Q: What does MACE-MPA-0 (machine-learned potential) give for Ba2CoN2 (C2/m)?
A: The frequency of the lowest Γ-point optical mode (negative values denote imaginary frequencies) is 56.03 1/cm.

Task: estimate the PET-MAD-S 1.6 (machine-learned potential) result for Ca$_2$AlF$_8$ (calcium aluminum fluoride) (No. 12).
Answer: frequency of the lowest Γ-point optical mode (negative values denote imaginary frequencies) 102.4 1/cm